- Ti at the Σ9 (221)[1-10] symmetric tilt grain boundary in fcc Ir, one solute atom per 0.89 nm²: PBEsol (remark: the same calculation in r2SCAN missed its lab check) impurity segregation energy from substitutional solution in bulk iridium, energetically most favourable site (negative if bound) -0.21 eV